Simulation summary

GeLaLi in No. 186
functional: r²SCAN
formation energy: -0.78 eV/atom

C2Ta3W in No. 156
functional: GGA-PBEsol
formation energy: -0.53 eV/atom